Calculated properties

Compound; Symmetry; System; Theory; Refractive index at 589 nm with excitons
ZnIn2GeO6; R3; -2.4% uniaxial strain along [0001], other dimensions held; G0W0+BSE; 2.090